First-principles data

[PBEsol ΔSCF on r2SCAN+rVV10 geometries] ZrO₂(1̄11) (monoclinic, hydroxylated, bridging OH at 4.5 nm⁻²), Zr atom (in C9H17N2O3Zr; bonded to 2 N and 5 C, and to 2 O of the surface) of the adsorbed product of the step O-Zr(C5H5)(NMe2)2* + O3 → O-Zr(C5H5)(NMe2)(NMeCH2-OOOH)* (earlier: ZrCp(NMe2)3 binds at O-H and loses NMe2 as HNMe2), adsorbed at an areal density of 0.75/nm² (remark: its lab check passed, but had no case like this; its calibration, in a metal, may not carry over; the product may have lower forms; less sure for a transition metal in a compound): Zr 3d5/2 core-level binding energy (CLBE, from the surface's pre-adsorption vacuum level, aligned to one measured peak) = 185.49 eV